Computed values

Crystal; Symmetry; Case; Method; Remark; Result
HgF; I4/mmm; -; vdW-DF-cx; -; lowest optical phonon at the zone centre (negative if imaginary) 43.16 cm⁻¹
Ga2B4AsSb5; Pmm2, #25; -; MACE-MPA-0 (machine-learned potential); -; lowest optical phonon at the zone centre (negative if imaginary) 51.76 cm⁻¹
AgC5N6H3; P21/c, #14; +1.2% uniaxial strain parallel to [001]; DFT-r2SCAN; -; "lowest optical phonon at the zone centre (negative if imaginary) 18.20 cm⁻¹; mean electronic relative permittivity 3.536; long-wavelength refractive index (mean over directions) 1.880"
CaCu2GeS4; I-42m, #121; -; MACE-MPA-0 (machine-learned potential); -; lowest optical phonon at the zone centre (negative if imaginary) 63.95 cm⁻¹
Ru2CoPt4Ag; P4/mmm; -; DFT-HSE06; doubtful; lowest optical phonon at the zone centre (negative if imaginary) 77.19 cm⁻¹
HfAu2; I4/mmm; -; SevenNet-l3i5 (machine-learned potential); -; lowest optical phonon at the zone centre (negative if imaginary) 85.05 cm⁻¹
Au3Ge; Imm2, #44; -; DFT-PBEsol; -; lowest optical phonon at the zone centre (negative if imaginary) 50.30 cm⁻¹
RuPtRhAl; F-43m; -; DFT-r2SCAN; -; lowest optical phonon at the zone centre (negative if imaginary) 72.48 cm⁻¹
Hf2GaN; R3m; -; MACE-MPA-0 (machine-learned potential); -; lowest optical phonon at the zone centre (negative if imaginary) 81.90 cm⁻¹
rutile nickel fluoride; -; -; SevenNet-0 (machine-learned potential); -; lowest optical phonon at the zone centre (negative if imaginary) 71.24 cm⁻¹
Ca2MgAg4Al3; P-4m2; -; MACE-MPA-0 (machine-learned potential); -; lowest optical phonon at the zone centre (negative if imaginary) 49.01 cm⁻¹
CsTaCl3; P63/mmc, #194; -; MACE-MPA-0 (machine-learned potential); -; lowest optical phonon at the zone centre (negative if imaginary) -39.60 cm⁻¹